First-principles data

With r2SCAN+rVV10, we obtain for the band of the N-H stretch of weakly hydrogen-bonded NH bonded to two Si (one mode per cell) at the reacting site after the step N-H* + Ru(EtCp)(dmpd) → N-Ru(EtCp)* + Hdmpd (dmpd = 2,4-dimethylpentadienyl) on β-Si$_{3}$N$_{4}$(0001) functionalized with NH$_{2}$ at 6.0/nm² and NH at 6.0/nm² (1.5 nm² cell) (remark: such values missed their lab check in r2SCAN+rVV10; the product may have lower forms; rough for a hydrogen-bonded group) a fundamental frequency in the Morse oscillator model of 3230 1/cm.

With PBEsol, we obtain for Si/Ce co-doped tetragonal Hf$_{0.5}$Zr$_{0.5}$O$_{2}$ (P42/nmc) with 3.12% Si and 3.12% Ce on the cation sites (stress-free, one quasi-random Hf15Zr15SiCeO64 cell) (remark: not checked against measurements; the tetragonal cell is distorted, and is tetragonal only on average) a calculated E$_{gap}$ (counting any defect levels) of 2.2 eV.

With DLPNO-CCSD(T)/CBS//B3LYP-D4 plus ωB97M-V/SMD solvation, we obtain for GeH$_{2}$F–SiH$_{3}$ + H2O (aqueous Ge–Si cleavage, SiGe cluster model) (3 further explicit waters, in pure water, an alternative to the lowest path found, associative path) (remark: this method missed its lab check; rough, as a constrained structure stands in for a saddle; ωB97M-V's barriers for Ge and SiGe are far above those from measured etch rates) a Gibbs free energy barrier at 25 °C (largest rise from the reactants or any preceding minimum) of 183.8 kJ/mol.

Calculations on the gas-phase dissociative ionization e⁻ + Mg(OH)(dmap) → Mg(dmap)⁺ + OH + 2 e⁻ (dmap: 1-dimethylamino-2-propoxo) with r2SCAN-D4//ωB97X-D3(BJ) (remark: not checked against measurements) yield a minimum energy thermochemically required for the reaction at 0 K of 10.66 eV.

Calculations on the GeF$_{3}$-NH$_{2}$ + H$_{3}$O⁺ acid hydrolysis reaction (aq, Ge–N cleavage, cluster model of oxidized Ge nitride surface) (3 further explicit waters, etchant at 1 mol/L, associative path) with PBE0-D3(BJ)/SMD//B3LYP-D4 (remark: this method missed its lab check; in ωB97M-V/SMD it lies below a neighboring minimum, so is no barrier from that side) yield a relative Gibbs energy of TS2 (hydrogen transfer, 25 °C, separated reactants as zero) of 3.6 kJ/mol.

With LAK on r2SCAN geometries, we obtain for an O atom (bonded to 3 In; 1.81 Å from the defect) at interstitial H (charge +1; as a hydroxyl; nearest metals Zn at 2.4 Å, In at 2.6 Å, In at 2.8 Å, In at 2.9 Å and In at 3.0 Å) in a-In-Zn-O (cation ratio In:Zn = 2:1) (remark: such values missed their lab check; a learned potential made the glass; the structure isn't a minimum in HSE06) a NQCC C_Q for ¹⁷O of 4.52 MHz.

With r2SCAN, we obtain for vanadium at the Pb position in PbZrO$_{3}$ (Pbam) (on the 4h site with 8 O neighbours at a mean 2.73 Å) a shortest V–O bond length, q = +3 of 1.61 angstrom, an off-center displacement of V (charge state +3) of 1.02 angstrom, a shortest V–O bond length, q = +2 of 1.81 angstrom, an off-center displacement of V (charge state +2) of 0.61 angstrom, a shortest V–O bond length, q = +1 of 1.94 angstrom and an off-center displacement of V (charge state +1) of 0.55 angstrom.

Calculations on the reaction 1/2 O2(g) → O(surface) on O-adsorbed NiSi(010) (28.3 atoms/nm² on the bare surface, Pnma setting with b shortest) (1.13 nm² cell) with rev-vdW-DF2//r2SCAN+rVV10 (remark: not checked against measurements; a rebuilt layer, which a real surface needn't reach; r2SCAN+rVV10's magnetism here may be an artefact; the starting surface has a lower form) yield a mean energy of reaction for building up this coverage from zero of -3.80 eV and a coverage-averaged reaction energy, 21.3 nm⁻² → this coverage of -3.69 eV.

Calculations on Al-site Cr at an a-type TED in AlN (P6$_{3}$mc) (Burgers vector 1/3⟨11-20⟩, line along [0001], glide plane (1-100), core structure: 4 ring, one defect per 10.0 Å of line) with HSE06 on r2SCAN geometries (remark: the same calculation in r2SCAN missed its lab check in Si; the clean core has a lower form, which was corrected for) yield a binding energy to the dislocation in charge state 0 (positive = attractive) of 2.00 eV, a binding energy to the dislocation in charge state +1 (positive = attractive) of 0.69 eV and a binding energy to the dislocation in charge state -1 (positive = attractive) of 2.57 eV.

Calculations on a F–F defect pair (F$_\text{O}$–F$_\text{O}$) in rutile TiO$_{2}$ (P4$_{2}$/mnm) (charge 0, spin 1, about C2 symmetry, nucleus: Ti with 6 O at 1.87 to 2.03 Å, 2.87 Å from the atom with the most spin, mean of 2 alike) with DD-PBE0 on HSE06 geometries (remark: hardly checked against measurements for such a metal; much of the isotropic part may be the PAW potential's error; the orbital term is left out, and may be large) yield an A$_{iso}$(⁴⁷Ti) of 1.61 MHz.

Calculations on perovskite-type BaZrO$_{3}$ with 1 W on the Zr sublattice and 1 vacancy on the Ba sublattice per 8 formula units (lowest arrangement found, stress-free, space group R3m, pseudocubic axes a ≤ b ≤ c, single domain at 0 K and fixed strain) with PBEsol (remark: not checked against measurements) yield a c-axis large-signal dielectric constant κ for a ±1 MV/cm field swing of 50.9, a P$_{ind}$ (1 MV/cm, c axis, stiffer polarity) of 4.00 μC/cm², a stored energy density at 1 MV/cm along c (stiffer field polarity) of 1.95 J/cm³, a P(1 MV/cm) − P(0) along c in the softer sense of 4.84 μC/cm² and an ESD at 1 MV/cm (along c, softer polarity) of 2.52 J/cm³.

Calculations on an In atom (with a share of the trapped electrons; neighbours O at 2.13, 2.20, 2.24, 2.39 and 2.42 Å; nearest metal Zn at 2.60 Å; 3.0 Å from the defect) at interstitial H (charge -1; as a hydroxyl; nearest metals Zn at 2.5 Å, Zn at 2.5 Å, Zn at 2.6 Å, Zn at 2.7 Å and In at 2.9 Å) in amorphous In-Zn oxide (In:Zn = 1:5) with r2SCAN ΔSCF (remark: not checked against measurements; a learned potential made the glass; it may ionize in a larger cell; metals trap two of the electrons, and in HSE06 such forms are almost never as stable as charge +1; includes a lasting rearrangement of the glass; without the cell's charged background, about 0.2 eV higher per unit of positive charge) yield a ΔBE(In 3d) relative to the In mean in the defect-free film of -0.57 eV.